Computed values

gaseous RhF(NH2), name: amidofluororhodium; B2GP-PLYP-D3(BJ)//ωB97X-D3(BJ) (remark: not checked against measurements); anion vertical detachment energy: 2.27 eV
boron-doped amorphous silica (4 B per 15 Si, Si30B8O72 supercell), reaction Si-O + HF → Si-F + H-O of one molecule with one Si-O bond, at one 1.63 Å bond picked for a low transition state, with the attacked Si bonded to 4 O, and the leaving O to 2 Si at an angle of 133° to the bond; transition-state theory on r2SCAN+rVV10 (remark: not checked against measurements; the glass is a bond-switching model; no tunnelling or back reaction); log10 of the prefactor in s⁻¹ (including the zero-point term, 25 °C): 13.2; log10 of the rate constant in s⁻¹ (once the molecule is beside the bond, 400 °C): 4.2; log10 of the rate per bond in s⁻¹ (in equilibrium with the gas at 1 bar, 400 °C): 1.4; log10 of the prefactor in s⁻¹ (including the zero-point term, 400 °C): 12.4; log10 of the rate constant in s⁻¹ (once the molecule is beside the bond, 900 °C): 7.5; log10 of the rate per bond in s⁻¹ (in equilibrium with the gas at 1 bar, 900 °C): 3.2
manganese at the coincidence-lattice interface of molybdenum (110) with the tantalum-terminated (0001) face of WC-type TaN, one solute atom per 1.05 nm², matched at 15:14 surface cells, rotated by 0.4°, TaN strained by 1.4% and -0.7%; RPBE (remark: the same calculation in r2SCAN missed its lab check; an idealized interface, with no sites tried inside the TaN); Rice-Wang change in the work of separation per solute atom (negative if embrittling) (solute on the TaN fracture surface): -0.10 eV
gas-phase reaction SbH3 → SbH + H2; r2SCAN-D4//PBE0-D3(BJ) (remark: not checked against measurements); reaction enthalpy at 298 K: 99.5 kJ/mol
gas-phase reaction BiMe2(iBu) → BiMe2 + iBu; a collision-limit estimate on CCSD(T)//PBE0-D3(BJ) (remark: not checked against measurements); log10 of an upper bound on the high-pressure rate constant in s⁻¹ (200 °C): -3.4; log10 of an upper bound on the high-pressure rate constant in s⁻¹ (300 °C): 0.6; log10 of an upper bound on the high-pressure rate constant in s⁻¹ (400 °C): 3.5
single gas-phase pair of neutral Mg and Ru atoms, lowest electronic state found, head-on collision, by centre-of-mass energy; scalar-relativistic LDA (remark: not checked against measurements); distance of closest approach (at 1000 eV): 0.503 Å; distance of closest approach (at 3000 eV): 0.3341 Å
Pt (Fm-3m), Li on Pt's site at the intrinsic stacking fault on (111); r2SCAN meta-GGA; Bader charge of Li (on the site nearest the fault plane): 0.87 e; distance from Li to its nearest atom (on the site nearest the fault plane): 2.745 Å; Bader charge of Li (far from the fault): 0.87 e; distance from Li to its nearest atom (far from the fault): 2.731 Å; relaxation volume (far from the fault): -3.8 Å³
β-Si3N4 (P63/m), interstitial Ir, net spin 2 μB at charge +1 and 1 μB at charge 0; DD-r2SCAN (remark: such values missed their lab check); vertical emission energy if radiative (electron capture at charge +1): 1.99 eV; vertical photoionization energy (electron release from charge 0): 4.78 eV; vertical emission energy if radiative (hole capture at charge 0): 2.17 eV; vertical photoionization energy (hole release from charge +1): 4.96 eV
HfZrO4 (Pc), H interstitial defect, net spin 1 μB at charge 0 and 0 μB at charge -1; HSE06 hybrid DFT (remark: one charge is never the lowest (negative U)); transition level above valence band (0/-1): 2.76 eV; transition level below conduction band (0/-1): 2.85 eV
WN (Pm-3m), Ag solute, rich limits set by the pure elements or spontaneous vacancies, ignoring other compounds; r2SCAN meta-GGA (remark: not checked against measurements); equilibrium activation energy of diffusion as an interstitial, from its most stable site (W-rich): 4.46 eV; equilibrium activation energy of diffusion as an interstitial, from its most stable site (N-rich): 5.25 eV
P-doped silica glass (PSG, atomic P/Si = 1/8, Si32P4O74 supercell), reaction Si-O + HF → Si-F + H-O of one molecule with one Si-O bond, at one 1.62 Å bond picked for a low transition state, with the attacked Si bonded to 4 O, and the leaving O to 2 Si at an angle of 132° to the bond; r2SCAN+rVV10 (remark: this method missed its lab check on reaction energies; the glass is a bond-switching model); free energy of reaction (each gas at 1 bar, 25 °C): -0.12 eV; free energy of reaction (each gas at 1 bar, 400 °C): 0.44 eV; free energy of reaction (each gas at 1 bar, 900 °C): 1.16 eV
PF3/NiSi(111) with mixed Ni/Si termination; detailed balance with unit sticking on rev-vdW-DF2 (remark: this method missed its lab check on binding energies); log10 of the desorption rate constant in s⁻¹ (200 °C): 8.5; log10 of the desorption rate constant in s⁻¹ (300 °C): 9.8; log10 of the desorption rate constant in s⁻¹ (400 °C): 10.7
single gas-phase pair of neutral F and Tl atoms, lowest electronic state found, relative to the separate atoms; scalar-relativistic CCSD(T) (remark: not checked against measurements); interaction energy (0.6 Å apart): 630.7 eV; interaction energy (0.7 Å apart): 367.7 eV; interaction energy (0.8 Å apart): 222.5 eV
4H-SiC (P63mc), interstitial Ir, net spin 1 μB at charge +2 and 0 μB at charge +1, in a metastable form at charge +1; HSE06 hybrid DFT (remark: one charge is never the lowest (negative U); a lower electronic state was found; other motions may carry the capture; such barriers missed their lab check, and real ones can be far lower); Marcus capture barrier (electron capture at charge +2): 0.25 eV
Cl/Si(001)-(2×1) with ε∥ = −3.0%, reaction GeH4(g) + Cl* → H* + GeH3Cl(g) (exchange with a surface group; the two bonds swap partners) at a surface Si atom, 2.22 nm² cell; HSE06-D3(BJ)//r2SCAN+rVV10 (remark: not checked against measurements; includes a rearrangement after desorption); overall barrier (largest rise from any state to a later one, desorption included): 1.71 eV
GaN (P63mc), Ge replacing Ga at a screw-type threading dislocation with a c-type Burgers vector, Burgers vector [0001], line along [0001], lowest core structure found, one defect per 10.4 Å of line; dielectric-dependent r2SCAN hybrid on r2SCAN geometries (remark: the same calculation in r2SCAN missed its lab check in Si); binding energy to the dislocation (positive if they attract, charge +1): 0.88 eV
the aqueous conversion of [Sr(C2H3O2)(H2O)8]⁺ (capped square antiprismatic, singlet, ligand bound by 1 carboxyl O) to [Sr(C2H3O2)(H2O)7]⁺ (dodecahedral, singlet, ligand bound by 1 carboxyl O), balanced by liquid water; ligand, in any protonation state: acetate; LC-ωPBE-D3(BJ)/SMD//B3LYP-D4 with no outer waters (remark: not checked against measurements); standard Gibbs energy change at 25 °C: -11.1 kJ/mol
cubic Sc2O3 (Ia-3), Cr interstitial defect; HSE06 hybrid DFT (remark: a lower state may be missing; a further charge may be stable; a charge may not be stable; the carriers may be the host's own; this method missed its lab check); highest stable charge: 4 e
clean Cu(100), O atom (in O2; bonded to O, and to 2 Cu of the surface; one of 2 alike) of reacted O3 (split into O (on Cu) and O2 (on Cu)), coverage 0.99 per nm²; r2SCAN ΔSCF on r2SCAN+rVV10 geometries (remark: not checked against measurements; other products may be lower); core-level O 1s binding-energy shift (relative to O bonded to O in gaseous O3, after adding the adsorbate-free surface's work function): -6.89 eV; initial-state part of the O 1s shift (relative to O bonded to O in gaseous O3, after adding the adsorbate-free surface's work function): -2.12 eV; final-state (screening) part of the O 1s shift (relative to O bonded to O in gaseous O3, after adding the adsorbate-free surface's work function): -4.77 eV
zinc-blende GaAs (F-43m), Fe interstitial defect; r2SCAN meta-GGA (remark: a lower state may be missing); unpaired electrons (charge +2): 4; unpaired electrons (charge +1): 3; unpaired electrons (charge 0): 2; local moment on the Fe atom (charge +2, in its PAW sphere): 3.12 μB; local moment on the Fe atom (charge +1, in its PAW sphere): 2.78 μB; local moment on the Fe atom (charge 0, in its PAW sphere): 2.21 μB
reaction CCHC* → CHC* + C* on Si-terminated HfSi(210) (axes b < c < a); rev-vdW-DF2 (remark: not checked against measurements; the surface itself rearranges); reaction energy (each species adsorbed separately): 1.07 eV
Σ5 (310)[001] symmetric tilt grain boundary in CsCl-type IrAl; DFT (PBEsol) (remark: not checked against measurements); work of separation: 3.85 J/m²
amorphous In-Ga oxide (In:Ga = 1:1), In atom (bonded to 5 O; 2.87 Å from the defect) at interstitial H (charge +1; as a hydroxyl; nearest metals Ga at 2.4 Å, In at 2.6 Å, In at 2.6 Å, In at 2.9 Å and In at 3.2 Å); LAK on r2SCAN geometries (remark: such values missed their lab check, which had only other elements; a learned potential made the glass); quadrupole coupling C_Q of ¹¹⁵In: -182 MHz
gas-phase reaction ZrEt4 → ZrHEt3 + C2H4; r2SCAN-D4//PBE0-D3(BJ) (remark: not checked against measurements); reaction enthalpy at 298 K: 122.5 kJ/mol
IrSi (Pnma), Ir vacancy; r2SCAN meta-GGA (remark: not checked against measurements; the perfect crystal would probably distort at 0 K; a lower path may exist; the crystal distorts easily, so it may depend on the cell; an unusually small prefactor, for which the harmonic approximation is untested); Vineyard attempt frequency (along b): 0.0057 THz
Hf0.5Zr0.5O2 (polar orthorhombic Pca2₁) doped with Gd on 6.25% of the cation sublattice and charge-balanced by vacancies on 1.56% of O sites, (001) film at 0% biaxial strain, one quasi-random Hf15Zr15Gd2O63 cell, uniform polarization reversal through the tetragonal structure; DFT-LDA (remark: not checked against measurements); switching barrier: 41.8 meV per formula unit; energy of the reversed state relative to the start, with the dopants left in place: 19.2 meV per formula unit; spontaneous polarization (half the charge switched along c): 50.8 μC/cm²
splitting of chemisorbed COOH into adsorbed CO2 and a hydrogen adatom on Si-terminated TaSi2(10-12); harmonic transition-state theory on rev-vdW-DF2 (remark: this method missed its lab check on barriers; the surface itself rearranges); log10 of the backward rate constant in s⁻¹ (300 °C, per site at unit coverages): 6.0
Sb_Si in CoSi2(111) (Si termination, depth 6.1 Å); r2SCAN+rVV10 on rescaled rev-vdW-DF2 geometries (remark: the same calculation in rev-vdW-DF2 missed its lab check on pure metals; the thin clean slab is slightly more stable with its upper planes slid); substitution energy (Sb taken from gaseous SbH3 minus 3/2 H2, Si returned to solid Si): 0.38 eV
N absorbed interstitially just under the (110) surface of Rh, 1.6 N atoms/nm², most stable site up to 2.15 Å deep; RPBE on rescaled rev-vdW-DF2 geometries (remark: the same calculation in rev-vdW-DF2 missed its lab check on pure metals); absorption energy (N taken from gaseous NH3 minus 3/2 H2, negative if exothermic): 1.86 eV; energy relative to N on the surface: 0.99 eV
gaseous FeCl2(CO)4, name: tetracarbonyldichloroiron; PBE0-D3(BJ)//ωB97X-D3(BJ) (remark: not checked against measurements); vertical ionization energy: 8.97 eV; adiabatic ionization energy: 8.83 eV; vertical electron affinity: 1.55 eV; adiabatic electron affinity: 2.36 eV; anion vertical detachment energy: 3.17 eV
borophosphosilicate glass with three B and two P to 14 Si (modelled as Si28B6P4O75), reaction P-O + NH3 → P-NH2 + H-O of one molecule with one P-O bond, mean over 3 typical bonds; PBE0-D3(BJ) on r2SCAN+rVV10 geometries (remark: barely checked against measurements; the glass is a bond-switching model; probably about 0.2 eV too low, to judge by coupled cluster on molecules; at some sites a higher saddle may lie on the way; at some sites the H passes by way of another atom); transition-state energy (relative to the free gas and the empty glass): 1.61 eV
gas-phase dissociative ionization e⁻ + GaBr3(thf) → GaBr2(thf) + Br⁺ + 2 e⁻, thf: tetrahydrofuran; r2SCAN-D4//ωB97X-D3(BJ) (remark: not checked against measurements); thermochemical threshold energy at 0 K: 15.62 eV